Computed values

1. Rb<sub>2</sub>LiSbS<sub>4</sub> (Fddd, orthorhombic): r²SCAN+rVV10 modulus of the lithium nuclear quadrupole coupling e²Qq/h 0.068 MHz, highest Li NQR frequency 0.037 MHz, main component V<sub>zz</sub> of the EFG tensor at Sb 2.05 ×10²¹ V/m², antimony electric field gradient (EFG) asymmetry parameter 0.95, modulus of the antimony nuclear quadrupole coupling e²Qq/h 27.0 MHz, highest Sb NQR frequency 7.19 MHz
2. magnesium manganese vanadium oxide (MgMnV<sub>2</sub>O<sub>6</sub>) (C2/c, monoclinic): r²SCAN+U modulus of the manganese nuclear quadrupole coupling e²Qq/h 16.0 MHz, highest Mn NQR frequency 4.43 MHz, main component V<sub>zz</sub> of the EFG tensor at V -3.47 ×10²¹ V/m², vanadium electric field gradient (EFG) asymmetry parameter 0.95, modulus of the vanadium nuclear quadrupole coupling e²Qq/h 4.37 MHz, highest V NQR frequency 0.846 MHz
3. barium lanthanum palladium antimonide (BaLaPd<sub>2</sub>Sb<sub>2</sub>) (P-3m1, trigonal): r²SCAN+rVV10 modulus of the lanthanum nuclear quadrupole coupling e²Qq/h 4.51 MHz, highest La NQR frequency 0.966 MHz, main component V<sub>zz</sub> of the EFG tensor at Pd 8.50 ×10²¹ V/m², palladium electric field gradient (EFG) asymmetry parameter 0.00, modulus of the palladium nuclear quadrupole coupling e²Qq/h 136 MHz, highest Pd NQR frequency 40.7 MHz
4. Hf<sub>3</sub>PtCu<sub>2</sub>Zn<sub>3</sub> intermetallic (P-62m, hexagonal): r²SCAN modulus of the copper nuclear quadrupole coupling e²Qq/h 17.1 MHz, highest Cu NQR frequency 8.56 MHz, main component V<sub>zz</sub> of the EFG tensor at Zn -1.20 ×10²¹ V/m², zinc electric field gradient (EFG) asymmetry parameter 0.94, modulus of the zinc nuclear quadrupole coupling e²Qq/h 3.53 MHz, highest Zn NQR frequency 0.944 MHz